Formula, Symmetry, System, experiment, Method, Remark, Bulk modulus [GPa]
HfSnS4, P-3m1, on the lattice of HfTiS4, -, rVV10, -, 61
Ba3Al2In4, C2/m, -, -, PET-OMAD-S (machine-learned potential), -, 32
CdZn5SSe5, P3m1, -, -, PET-MAD-S 1.6 (machine-learned potential), -, 60
ZrNiSi2, Cmcm, -, -, r2SCAN, -, 169
YW4Cu3O12, Im-3, -, -, PBEsol, -, 224
Pd4CoNi4, I4/mmm, -, -, EAM (force field), -, 159
MnFe8Pt3, P2/m, -, -, r2SCAN, not the ground state; doubtful: it relaxed to a cell whose proportions differ from the given one's by over 8%, 176
MgHgZn2S4, I-42m, -, -, MACE-MPA-0 (machine-learned potential), -, 60
Li5PTe, P4/mmm, in the unit cell of Li5PSe, -, LDA, -, 59
Hf4VMoN4, Cm, -, -, MACE-MPA-0 (machine-learned potential), -, 242
lithium zinc germanate, I-42m, -, -, SevenNet-l3i5 (machine-learned potential), -, 90
V2Fe, I4/mmm, in the unit cell of V2Ru, -, PET-OMat-S (machine-learned potential), -, 175
MoNi5, P-62m, -, -, EAM (force field), -, 151
Sn5Ge2C3, R3m, -, -, MACE-MPA-0 (machine-learned potential), -, 61
Co4PtCu, Pmm2, -, -, EAM (force field), -, 177
Ta2Fe3Ni4, C2/m, -, -, SevenNet-l3i5 (machine-learned potential), -, 161
HgSbP, R3m, -, -, PBEsol, -, 26
CuIn2SbSe2, I-4m2, -, -, PBEsol, -, 54
Ba3IrO5, Immm, -, -, MACE-MPA-0 (machine-learned potential), -, 91
V7Co, I4/mmm, -, -, MACE-MPA-0 (machine-learned potential), -, 205
TiAl3-type TaPd3, -, -, -, PET-OMAD-S (machine-learned potential), -, 221
TaRu6Al5, Cmmm, -, -, PBEsol, -, 232
Nb2AlC MAX phase, P63/mmc, -, bulk modulus = 165 GPa (sound velocities), r2SCAN, -, 182
Li3NpO4, Fmmm, -, -, PBEsol, -, 95